PET-OMAD-S (machine-learned potential) predicts that ordered Mo$_{0.5}$W$_{0.5}$N$_2$ (space group P-6m2, No. 187) (superlattice period 1 + 1) has an elastic constant C$_{44}$ of 209.8 GPa, a Voigt-Reuss-Hill Poisson ratio ν$_{VRH}$ of 0.258, a v$_L$ (polycrystal) of 7.804 km s⁻¹, a v$_t$ (polycrystal) of 4.459 km s⁻¹ and an elastic-constant Debye temperature T$_D$ of 699.9 K.
HSE06 gives SrAuSi (space group P-6m2) an electronic density of states near the Fermi level (within about 0.4 eV) of 0.415 states/eV per atom.
HSE06+D3(BJ) predicts that a sheet of Ni$_2$SnTe$_2$ has a calculated band gap E$_g$ of 0.0 eV.
PET-OMat-S (machine-learned potential) predicts that CsRbZn$_2$Sb$_2$ (space group P-3m1, No. 164) has a K$_0$ of 23 GPa.